{"compound": "non-crystalline HfO2 with 6.7 surface OH groups per square nanometer", "system": "tetrakis(dimethylamido)hafnium adsorbed on a full inhibitor layer of phenylphosphonic acid (bound by PhPO3H2 + OH* → PC6H5O3* + H* + H2O; 3.3 per nm²), A = 1.19 nm² per cell", "method": "HSE06-D3(BJ)//r²SCAN+rVV10", "remark": "not checked against measurements; one patch of a glass that a learned potential made", "molecular adsorption energy (negative if bound) [eV]": -1.06}
{"compound": "clean Ru(0001) surface", "system": "dicarbonyl(cyclopentadienyl)cobalt adsorbed on a full inhibitor layer of acetic acid (bound by AcOH → C2H3O2* + ½ H2; 7.6 per nm²), A = 1.57 nm² per cell", "method": "optB88-vdW//r²SCAN+rVV10", "remark": "not checked against measurements", "molecular adsorption energy (negative if bound) [eV]": -0.57}
{"compound": "clean W(110) surface", "system": "tetrakis(dimethylamido)hafnium adsorbed on a full inhibitor layer of phenol (bound by phenol → C6H5O* + ½ H2; 2.7 per nm²), A = 1.48 nm² per cell", "method": "r²SCAN+rVV10", "remark": "not checked against measurements", "molecular adsorption energy (negative if bound) [eV]": -1.03}
{"compound": "bare TiN(100)", "system": "MoCl5 adsorbed on a full inhibitor layer of acetone (bound by acetone → C3H5O* + ½ H2; 3.4 per nm²), less one molecule per cell,, 1.78 nm² cell", "method": "optB88-vdW//r²SCAN+rVV10", "remark": "not checked against measurements", "molecular adsorption energy (negative if bound) [eV]": -3.80}
{"compound": "bare Cu(111)", "system": "Co(CO)3(NO) adsorbed on a full inhibitor layer of aniline (bound by aniline → C6H6N* + ½ H2; 5.4 per nm²), 1.48 nm² cell", "method": "rev-vdW-DF2//r²SCAN+rVV10", "remark": "not checked against measurements", "molecular adsorption energy (negative if bound) [eV]": -0.25}
{"compound": "amorphous SiO2 with 4.1 OH per nm²", "system": "TiI4 adsorbed on a full inhibitor layer of (dimethylamino)trimethylsilane (bound by SiMe3(NMe2) + H* → SiC3H9* + C2H7N; 2.8 per nm²), less one molecule per cell,, 1.45 nm² cell", "method": "optB88-vdW//r²SCAN+rVV10", "remark": "not checked against measurements; one patch of a glass that a learned potential made; the slab has a lower form", "molecular adsorption energy (negative if bound) [eV]": -0.77}